Calculated properties

## Zr3TiN (Pm-3m)
r2SCAN results
unit-cell edge length a: 4.497 Å
crystallographic density D_x: 6.128 g/cc
avg. NN distance r_NN: 2.435 Å

## TaNbAsP (Imm2)
r2SCAN results
unit-cell edge length a: 3.365 Å
cell parameter along the b axis: 3.413 Å
c: 11.59 Å
crystallographic density D_x: 9.476 g/cc
avg. NN distance r_NN: 2.558 Å

## YSc2InN4 (I4/mmm)
r2SCAN results
unit-cell edge length a: 4.673 Å
c: 9.267 Å
crystallographic density D_x: 5.737 g/cc
avg. NN distance r_NN: 2.314 Å

## La2CrMoO8 (C2), ε_[001] = +1%, uniaxial
PBEsol results
unit-cell edge length a: 7.269 Å
cell parameter along the b axis: 11.60 Å
c: 5.143 Å
crystallographic density D_x: 5.755 g/cc
avg. NN distance r_NN: 1.890 Å
min. Mo–1NN distance: 1.784 Å

## cubic gallium mononitride
r2SCAN results
unit-cell edge length a: 4.507 Å
crystallographic density D_x: 6.074 g/cc
avg. NN distance r_NN: 1.952 Å
mean nearest-neighbour (NN) distance of nitrogen for a coordination number of 4: 1.952 Å
expt.: a = 4.52 Å (cubic, 300 K), density 6.095 g/cm³ (zincblende)

## AlAsSiSe (P3m1)
HSE06+D3 results
unit-cell edge length a: 3.706 Å
c: 8.170 Å
crystallographic density D_x: 3.570 g/cc
avg. NN distance r_NN: 2.406 Å
min. Al–1NN distance: 2.420 Å
largest Al–ligand distance in the first coordination shell: 2.426 Å

## HgTl2PbBr4 (C2/m)
r2SCAN results
unit-cell edge length a: 13.86 Å
cell parameter along the b axis: 4.530 Å
c: 9.458 Å
crystallographic density D_x: 6.829 g/cc
avg. NN distance r_NN: 3.131 Å
lattice parameter β (conventional cell): 111.5 °

## CdSn3Se4 (P4/mmm)
r2SCAN results
unit-cell edge length a: 4.215 Å
c: 11.82 Å
crystallographic density D_x: 6.203 g/cc
avg. NN distance r_NN: 2.886 Å

## NaInSeTe (I212121)
PBEsol results
unit-cell edge length a: 6.850 Å
cell parameter along the b axis: 7.116 Å
c: 10.90 Å
crystallographic density D_x: 4.306 g/cc
avg. NN distance r_NN: 2.716 Å

## half-Heusler LiAlGe
PBEsol results
unit-cell edge length a: 5.956 Å
crystallographic density D_x: 3.349 g/cc
avg. NN distance r_NN: 2.579 Å
expt.: a = 5.977 Å (MgAgAs type)

## HgMg2S3 (Cm)
HSE06 results
unit-cell edge length a: 7.082 Å
cell parameter along the b axis: 4.089 Å
c: 10.12 Å
crystallographic density D_x: 4.024 g/cc
avg. NN distance r_NN: 2.472 Å
mean nearest-neighbour (NN) distance of magnesium for a coordination number of 4: 2.465 Å

## FeCu4S4 (I-42m), at 1.5 GPa
r2SCAN results
unit-cell edge length a: 5.304 Å
c: 10.47 Å
crystallographic density D_x: 4.942 g/cc
avg. NN distance r_NN: 2.278 Å
min. Cu–1NN distance: 2.274 Å
largest Cu–ligand distance in the first coordination shell: 2.291 Å

## Ti3FeRh2 (P4/mmm)
r2SCAN results
unit-cell edge length a: 2.939 Å
c: 9.759 Å
crystallographic density D_x: 7.981 g/cc
avg. NN distance r_NN: 2.612 Å
mean nearest-neighbour (NN) distance of iron for a coordination number of 8: 2.555 Å

## AlSCl (P3m1), +0.5% uniaxial strain along [1-100]
HSE06+D3 results
unit-cell edge length a: 3.636 Å
c: 6.315 Å
crystallographic density D_x: 2.177 g/cc
avg. NN distance r_NN: 2.150 Å
min. Cl–1NN distance: 2.075 Å
largest Cl–ligand distance in the first coordination shell: 2.075 Å
expt.: unstrained AlSCl (orthorhombic): density 1.87 g/cm³

## Cs2YbCl4 (I4/mmm)
r2SCAN results
unit-cell edge length a: 5.378 Å
c: 17.32 Å
crystallographic density D_x: 3.849 g/cc
avg. NN distance r_NN: 2.919 Å

## Ba2Ag2SeTeF2 (P4mm)
HSE06 results
unit-cell edge length a: 4.451 Å
c: 9.672 Å
crystallographic density D_x: 6.369 g/cc
avg. NN distance r_NN: 2.739 Å